{"compound": "Mo(CH2CHCH2)Cp adsorbed on Mo(110)", "method": "rev-vdW-DF2", "shortest adsorbate-surface Mo-Mo bond length [Å]": 2.56, "nearest surface Mo distance from adsorbate C [Å]": 2.13, "nearest surface Mo distance from adsorbate H [Å]": 2.15, "length of the longest Mo-C bond within the adsorbed species [Å]": 2.42, "longest C-C bond length in the adsorbate [Å]": 1.51}
{"compound": "MoO(HCl)(NH)Cl/β-Mo2N(001) (mixed Mo/N termination)", "method": "rev-vdW-DF2", "remark": "some starts fell apart, so it may be short-lived", "shortest adsorbate-surface Mo-Mo bond length [Å]": 2.73, "nearest surface Mo distance from adsorbate Cl [Å]": 2.57, "nearest surface Mo distance from adsorbate N [Å]": 2.02, "nearest surface Mo distance from adsorbate O [Å]": 2.02, "length of the longest Mo-Cl bond within the adsorbed species [Å]": 2.84, "Cl-H bond length of the adsorbed species [Å]": 1.36}